Computed values

r²SCAN gives Pd$_{6}$PtAg (space group Fm-3m, #225) a stiffness coefficient c$_{11}$ of 226 GPa, a stiffness coefficient c$_{12}$ of 157 GPa and a stiffness coefficient c$_{44}$ of 81.5 GPa.
r²SCAN predicts that PtAuZn$_{2}$ (space group P4/mmm, #123) has a stiffness coefficient c$_{11}$ of 198 GPa, a stiffness coefficient c$_{12}$ of 142 GPa, a stiffness coefficient c$_{13}$ of 146 GPa, a stiffness coefficient c$_{33}$ of 171 GPa, a stiffness coefficient c$_{44}$ of 49.8 GPa and a stiffness coefficient c$_{66}$ of 44.3 GPa.
r²SCAN+U gives BaCoNb$_{2}$O$_{8}$ (space group P-1, #2) a barium 5p occupation number per atom of 5.9, a VBM-referenced center of mass of the occupied Ba 5p partial DOS of -10.14 eV, a cobalt 3d occupation number per atom of 6.9, a VBM-referenced center of mass of the occupied Co 3d partial DOS of -3.26 eV, a niobium 4d occupation number per atom of 2.6 and a VBM-referenced center of mass of the occupied Nb 4d partial DOS of -3.07 eV.
r²SCAN gives LaC$_{2}$ (space group C2/c, #15) a PDOS(E$_{F}$) of lanthanum 5d orbitals per eV per atom of La of 0.42, a PDOS(E$_{F}$) of lanthanum 4f orbitals per eV per atom of La of 0.094 and a PDOS(E$_{F}$) of carbon 2p orbitals per eV per atom of C of 0.15.
r²SCAN+rVV10 predicts that Li$_{2}$ZnSiTe$_{4}$ (space group I-4, #82) has a m* of holes parallel to the (001) plane of 0.70 m₀ and a hole effective mass along [001] of 0.49 m₀.
r²SCAN gives LaRhAgGa$_{2}$ (space group P4/nmm, #129) a DOS at the Fermi level of 0.51 per eV per atom.
r²SCAN gives Ir-193 Mossbauer data on ScIrH$_{3}$ (space group Cmcm, #63) an isomeric shift of iridium referred to Ir metal of 0.45 mm/s.
r²SCAN+rVV10 predicts that LaBr$_{3}$ (space group Cmcm, #63) has an electron effective mass m$_{e}$* along the b direction of 1.1 m₀, a c-axis electron effective mass of 2.1 m₀ and an effective mass of electrons along the crystallographic a axis of 2.5 m₀.
r²SCAN predicts that LaEu$_{3}$Al$_{8}$ (space group R3m, #160) has a net magnetic moment μ of 0.6 μ_B/atom.
r²SCAN gives CuSc6Se3S2 (space group C2/m) an imaginary part of the interband dielectric function at 3 eV of 5.1 and an imaginary part of the interband dielectric function at 5 eV of 8.1.
r²SCAN predicts that HfNi4Ru (space group F-43m) has a compression modulus of 212 GPa.
r²SCAN+U predicts that K$_{2}$Mn(PO$_{4}$)$_{2}$ (space group P-3, #147) has a spontaneous magnetization of 0.19 T.
r²SCAN predicts that Sr$_{3}$AuZn (space group Pmmn, #59) has a main component V$_{zz}$ of the EFG tensor at Zn of 2.84 ×10²¹ V/m², a η of the EFG at Zn of 0.59, an unsigned quadrupole coupling constant (QCC) of Zn of 8.39 MHz and a highest ν$_{NQR}$(Zn) of 2.37 MHz.
r²SCAN predicts that YPd$_{4}$Zn$_{8}$ (space group I4/mmm, #139) has a real part ε$_{1}$ of the complex permittivity for 633 nm light of -10 and an optical dielectric constant (imaginary part, 633 nm) of 9.2.
r²SCAN predicts that TiTaCrRu (space group P4mm) has an average QTAIM atomic volume of Ti of 10.0 Å³, an average QTAIM atomic volume of Ta of 14.9 Å³, an average QTAIM atomic volume of Cr of 14.7 Å³ and an average QTAIM atomic volume of Ru of 19.4 Å³.
r²SCAN predicts that RhIrPt$_{2}$ (space group P4/nmm, #129) has an atomic volume of 15 Å³/atom.